Crystal; Space group; Case; Method; Remark; Reciprocal of the direction-averaged inverse hole effective mass [m_e]
monoclinic O₅TaV; Pm; in the TaNbO₅ lattice; BLYP; -; 2.731
theta-Al2O3; C2/m; at 5 GPa; PBEsol; -; 3.735
tetragonal BaO₆SrTi₂; P4/mmm; in the SrBaHf₂O₆ lattice; PBEsol; doubtful; 1.278
monoclinic O₅SiW; Pm; +0.5% isotropic strain within the (001) plane; PBEsol; doubtful; 3.436